Computed values

PdPS (Pbcn); r2SCAN meta-GGA; net moment 0.00 μB/atom
Rb4OF2 (No. 139); r2SCAN meta-GGA; net moment 0.00 μB/atom
NaBa2WO6H (No. 8); r2SCAN meta-GGA; net moment 0.00 μB/atom
Bi2RbF7 (No. 59); GGA-PBEsol; net moment 0.00 μB/atom
Hg2As2O7 (No. 15); r2SCAN meta-GGA; net moment 0.00 μB/atom
NaIn2Cl3 (Cmmm); r²SCAN+rVV10; net moment 0.00 μB/atom
CaCO3 (No. 160); r2SCAN meta-GGA; net moment 0.00 μB/atom
AlRhMg2 (No. 216); r2SCAN meta-GGA; net moment 0.00 μB/atom